Computed values

1. PbCdSnTe3 in P3m1, neutral Te vacancy (next to 3 Pb and 3 Sn), 24-atom cell: r²SCAN DOS within ~0.4 eV of EF 0.226 states/eV per atom
2. Ge₂SiC in Pmn2₁, No. 31, neutral Hᵢ center, 32-atom host supercell: GGA-PBEsol largest host-atom relaxation distance 1.530 Å
3. Sb₂Se₂Te, free-standing 2D crystal: HSE03 ionization energy 5.7 eV
4. ordered Sb₂Se₁.₅Te₁.₅ in Pm, No. 6, As_Te center (site 1 of 3), 1-in-12 replacement: PBE+D3(BJ) lattice parameter a 7.191 Å, b-axis length 4.117 Å, lattice parameter c 9.935 Å, average nearest-neighbor distance at the 6-coordinate dopant site 2.961 Å, relative change in volume per atom -1.842 %
5. Sn₂Si₆C₇Ge in P3m1, No. 156: GGA-PBEsol lattice parameter a 3.260 Å, lattice parameter c 22.15 Å
6. (110)-oriented PdCs₂F₆ surface in Fm3̄m, No. 225, thickness t = 12.6 Å: r²SCAN E_vac − E_CBM 5.0 eV
7. NaKTe in Pnma, No. 62: GGA-PBEsol (remark: doubtful: it includes the strain energy of another functional's geometry) enthalpy of formation -1.0 eV/atom
8. (110)-oriented ordered Mg₀.₅Zn₀.₅O surface in P4/mmm, No. 123, thickness t = 17.0 Å: HSE ionization energy 5.5 eV